## Si2As2O7 (space group P3)
r2SCAN meta-GGA results
energy of formation: -2.16 eV per atom

## HgAs2 (space group P41212)
r2SCAN meta-GGA results
energy of formation: 0.04 eV per atom

## Cu4Te3 (space group Pmmn)
r2SCAN meta-GGA results
energy of formation: -0.08 eV per atom

## SnTi2ZrRa4O12 (space group R-3m)
HSE06 hybrid DFT results
energy of formation: -2.91 eV per atom

## GaSeO4F (space group C2/c)
HSE06 hybrid DFT results
energy of formation: -1.32 eV per atom

## CdHgP4 (space group Pc)
r²SCAN+rVV10 results
energy of formation: -0.09 eV per atom

## TiP2Se6 (space group R3)
r²SCAN+rVV10 results
energy of formation: -0.51 eV per atom

## Ga8Te7Se5 (space group Pm)
r²SCAN+rVV10 results
energy of formation: -0.50 eV per atom

## AlCu2Zr3N (space group Fd-3m)
DFT (PBEsol) results
energy of formation: -0.85 eV per atom

## BiAsO3 (space group P213)
HSE06 hybrid DFT results
energy of formation: -1.19 eV per atom

## Zr3AsSe2 (space group P-6m2)
r2SCAN meta-GGA results
energy of formation: -1.44 eV per atom

## Sn2Pr2O7 (space group Fd-3m)
r²SCAN+rVV10 results
energy of formation: -2.83 eV per atom

## Ga7InN8 (space group Cm)
r²SCANh results
energy of formation: -0.57 eV per atom

## Os7Cr3C2 (space group P-6m2)
r2SCAN meta-GGA results
energy of formation: 0.06 eV per atom

## SrNa2O (space group P4/nmm), spin-unpolarized
r2SCAN meta-GGA results
energy of formation: -1.44 eV per atom

## BiIrTi (space group F-43m)
r2SCAN meta-GGA results
energy of formation: -0.56 eV per atom